Calculated properties

With LAK with a full core hole on r2SCAN geometries, we obtain for an O atom (neighbours Ga at 1.88 Å (which has 4 O), Ga at 1.95 Å (5 O), Ga at 1.95 Å (4 O); 3.85 Å from the defect) at an O vacancy (charge 0; the missing O was bonded to 2 Ga and 1 Zn; nearest metals Ga at 1.5 Å, Ga at 1.6 Å, Zn at 2.7 Å, Ga at 3.0 Å and Ga at 3.5 Å) in amorphous 1:4:1 indium-gallium-zinc oxide (1 eV broadening, energies calibrated against the measured ZnO peak) (remark: not checked against measurements; a learned potential made the glass) a peak cross-section of the O K-edge absorption (1st of 2 peaks) of 1.42 Mb and a peak cross-section of the O K-edge absorption (2nd of 2 peaks) of 1.10 Mb.